DFT results

* La4RuCu3 (Pmm2), Zn substituting for Cu (next to 7 La and 2 Ru), 1 in 12: PBEsol substitutional energy -0.29 eV
* magnesium scandium selenide (Mg$_{4}$ScSe$_{5}$) (I4/mmm, #139), (100) facet, 7.7 Å thick: PBEsol γ$_{surf}$ 0.82 J m-2
* magnesium cadmium zinc selenide (Mg$_{2}$Cd$_{4}$ZnSe$_{7}$) (R3m, #160): vdW-DF-C09 calculated maximum bandgap in the neighbourhood of the Fermi energy 0.971 eV, calculated energy separation between the highest filled and lowest empty states 0.971 eV
* intermetallic Zr$_{6}$FeCo$_{5}$ (Cmmm, #65), (010) facet, 13.3 Å thick: HISS calculated E$_{g}$ 0.00 eV
* ordered Sn$_{0.5}$Ge$_{0.5}$Te (Pm, #6), neutral Ge$_{Sn}$ center (site 2 of 2), periodic cell with 32 atoms: MS1 calculated energy separation between the highest filled and lowest empty states 0.182 eV
* hafnium zirconium titanium telluride (HfZrTiTe$_{6}$) (P3m1, #156), Ta$_{Hf}$ center, substitution level 1/4: r2SCAN+D3(BJ) electronic density of states near the Fermi level (within about 0.4 eV) 0.381 states/eV per atom
* intermetallic Ag$_{2}$Zn$_{3}$Ga$_{2}$ (C2/m, #12), (001) facet, 19.6 Å thick: HSE06 workfunction 4.33 eV
* intermetallic Hf$_{5}$TaRu$_{6}$ (Immm, #71), neutral Ta$_{Hf}$ center (site 1 of 3), periodic cell with 24 atoms: PBEsol electronic density of states near the Fermi level (within about 0.4 eV) 0.606 states/eV per atom
* Hf2ZrSeTe5 (P3m1), Bi substituting for Hf (next to 6 Te), 1 in 8: HSE06+D3(BJ) electronic density of states near the Fermi level (within about 0.4 eV) 0.174 states/eV per atom
* intermetallic PdNi$_{7}$ (P4/mmm, #123): HSE06 (remark: doubtful: the cell isn't fully relaxed) electronic density of states near the Fermi level (within about 0.4 eV) 0.514 states/eV per atom, degree of spin polarisation around E$_{F}$ -54.85 %, highest spin magnetic moment among all atomic sites 1.061 μB
* Cu4Al3 (R-3), Zn substituting for Cu (next to 7 Al and 7 Cu), 6.25% Zn: PBEsol+D3(BJ) electronic density of states near the Fermi level (within about 0.4 eV) 0.223 states/eV per atom
* MgCd2Zn3S6 (Cm): PBEsol calculated maximum bandgap in the neighbourhood of the Fermi energy 1.767 eV, calculated energy separation between the highest filled and lowest empty states 1.767 eV